At the LAK level, C on the O site of o-Hf0.5Zr0.5O2 sandwiched between TiN(111) electrodes having 5.6 more O per nm² (sheet concentration of 6.3×10¹³ cm⁻² in orthorhombic-phase Hf0.5Zr0.5O2, 6.7 Å from the electrode's outer atomic plane at interface 1, site with bonds to 2 Hf and 1 Zr) (remark: one site in one model; the oxide holds a little charge at the Fermi level) shows a q at E_F of the electrode of -2 e. At the DFT-r2SCAN level, La_Hf in the TiN(001)/m-HfO2(010)/TiN(001) stack (within the monoclinic HfO2 layer, d = 4.5 Å from the electrode's outermost plane, interface 1, 6 O neighbours, 9.4×10¹³ cm^-2) (remark: one site in one model; the defect moves or rebonds away from this site) shows a q at E_F of the electrode of -1 e, an electron transfer to the electrode from the defect (QTAIM/Bader), number of electrons of -0.49, a Q_Bader(La) of 2.22 e and a distance from the La atom to its nearest bonded neighbour, O of 2.29 angstrom. According to DFT-r2SCAN, the La_Hf defect in a Mo(110)/monoclinic HfO2(010)/Mo(110) capacitor (O excess of 5.6 nm⁻²) (within the monoclinic HfO2 layer, d = 5.3 Å from the electrode's outermost plane, interface 1, 7 O neighbours, 9.4×10¹³ cm^-2) (remark: one site in one model) has a q at E_F of the electrode of -1 e, an electron transfer to the electrode from the defect (QTAIM/Bader), number of electrons of -0.39, a Q_Bader(La) of 2.14 e and a distance from the La atom to its nearest bonded neighbour, O of 2.24 angstrom. At the LAK level, interstitial O in a Pt(111)/m-HfO2(010)/Pt(111) stack (sheet concentration of 9.4×10¹³ cm⁻² in monoclinic-phase HfO2, located 9.6 Å from the electrode's outer atomic plane at interface 2) (remark: one site in one model; includes a false magnetism of the electrode) shows a q at E_F of the electrode of -2 e, an electron transfer to the electrode from the defect (QTAIM/Bader), number of electrons of -0.82 and a Q_Bader(O) of -1.35 e.